Simulation summary

According to r²SCAN+rVV10, tetragonal BiIn3Te2 (space group I4/mmm) has a rigidity modulus of 24 GPa and a tensile modulus of 62 GPa. At the r2SCAN level, orthorhombic Ti3MnB4 (space group Pmmm) (remark: the magnetic order is undecided) shows a largest site-resolved magnetic moment of 0.94 μ_B, a μ_0M_s of 0.00 T, a spin polarization ratio at the Fermi energy (absolute value) of 0.00 % and an E(lowest non-FM order) − E(FM) of -4 meV per magnetic atom. At the r2SCAN level, monoclinic Fe8Co3 (space group C2/m) shows a bulk elastic modulus of 196 GPa. At the r2SCAN level, orthorhombic Y4Pd3Ga (space group Pmm2) shows a bulk elastic modulus of 83 GPa. According to HSE06 with independent particles, Li3BiS3 (space group R-3) has a constringence from HSE06 hybrid-functional bands of 9.7, an ε∞ (HSE06-IPA) of 6.16 and a HSE06 absorption coefficient at 193 nm of 86.21 per μm. According to r²SCAN+rVV10, Sr2Ho3Se6 (space group C2/m) has an E_f of -2.23 eV/atom. According to r²SCAN+U, MnTi2F9 (space group P-3m1) has an E_f of -3.47 eV/atom. At the r2SCAN level, tetragonal Ta3Ir4Al (space group P4/mmm) shows a volume of 15.4 A^3/atom.